We ran GGA-PBEsol on tetragonal GaAl2Sb3 (I-4m2) ([001] axis strained uniaxially by -0.5%) and found that its lowest zone-centre optic mode frequency (negative when imaginary) is 54.68 cm-1.
We ran SCAN on CaF2-type CoSi2 (at 6 GPa) and found that its lowest zone-centre optic mode frequency (negative when imaginary) is 347.8 cm-1.